Simulation summary

| crystal | space group | method | result |
|---|---|---|---|
| Pd2Cu5Ag | I4/mmm | r2SCAN meta-GGA | Fermi-level DOS projected onto Pd 4d orbitals (per eV per Pd atom) 0.17; Fermi-level DOS projected onto Cu 3d orbitals (per eV per Cu atom) 0.13; Fermi-level DOS projected onto Ag 4d orbitals (per eV per Ag atom) 0.066 |
| BaPtAuAs2 | P4/nmm | r2SCAN meta-GGA | ε″ (interband, 3 eV) 9.2; ε″ (interband, 5 eV) 8.3 |
| Ca2Ni3PtSi4 | P-4m2 | r2SCAN meta-GGA | ε″ (interband, 0.5 eV) 88; ε″ (interband, 0.75 eV) 60; ε″ (interband, 1 eV) 38; ε″ (interband, 1.25 eV) 22; ε″ (interband, 1.5 eV) 15; ε″ (interband, 2 eV) 12 |
| C8H12BrN3O3S | P21 | r2SCAN+rVV10 | electron effective mass 4.80 mₑ |
| Ca6N3I2Br | P-3m1 | r2SCAN meta-GGA | average Bader volume of Ca 13.6 Å3; average Bader volume of N 22.7 Å3; average Bader volume of I 39.8 Å3; average Bader volume of Br 34.0 Å3 |
| SrCuAu4Ga2 | R-3m | r2SCAN meta-GGA | E_f -0.4 eV/atom |
| Ba3PdSb2 | Pnma | r2SCAN+rVV10 | mean atoms-in-molecules (AIM) charge on Ba 1.23 e; mean atoms-in-molecules (AIM) charge on Pd -0.78 e; mean atoms-in-molecules (AIM) charge on Sb -1.46 e |
| C7H15BF3N3O3S | P-1 | r2SCAN+rVV10 | electron effective mass 12.00 mₑ |
| FrNp2O6 | P-1 | r2SCAN meta-GGA | effective hole mass m_h parallel to [101] 8.5 mₑ |
| CsCl-type IrGa | Pm-3m | r2SCAN meta-GGA | average Bader volume of Ir 17.9 Å3; average Bader volume of Ga 9.8 Å3 |
| La12SnSi5 | Immm | r2SCAN meta-GGA | DOS at E_F 0.71 per eV per atom |
| PaOSBr | R3m | r2SCAN+rVV10 shifted to the HSE06 gap | refractive index extrapolated to infinite wavelength 2.56; ε_∞ 6.57; index of refraction at 589 nm 2.84; Δn (long-wavelength limit) 0.217; birefringence at 589 nm 0.315; reciprocal dispersive power 5.4 |